DSH predicts that Mg2AlBiO6 (space group R3) has an E_onset (α = 10 μm⁻¹) of 4.191 eV, a reflectance (589 nm) of 12.26 %, a refractive index at a wavelength of 589 nm of 2.078, a k (589 nm) of 0.000, a refractive index at a wavelength of 193 nm of 1.723 and a k (193 nm) of 0.711.
HSE06+D3(BJ) predicts that AuCl3 (space group P2_1/c, monoclinic) (+4.5% shear deformation between [001] and [010]) has an E_onset (α = 10 μm⁻¹) of 2.806 eV, a reflectance (589 nm) of 16.86 %, a refractive index at a wavelength of 589 nm of 2.393, a k (589 nm) of 0.000, a refractive index at a wavelength of 193 nm of 0.935 and a k (193 nm) of 0.230.
DD-r2SCANH predicts that AuBSe2 (space group I-42d) has an E_onset (α = 10 μm⁻¹) of 2.611 eV, a reflectance (589 nm) of 32.41 %, a refractive index at a wavelength of 589 nm of 3.638, a k (589 nm) of 0.134, a refractive index at a wavelength of 193 nm of 2.147 and a k (193 nm) of 1.508.
PBEsol predicts that Mg5HgS4Se2 (space group P3m1) (-3% biaxial strain in the (11-20) plane) has an E_onset (α = 10 μm⁻¹) of 3.256 eV, a reflectance (589 nm) of 17.90 %, a refractive index at a wavelength of 589 nm of 2.456, a k (589 nm) of 0.147, a refractive index at a wavelength of 193 nm of 2.226 and a k (193 nm) of 1.769.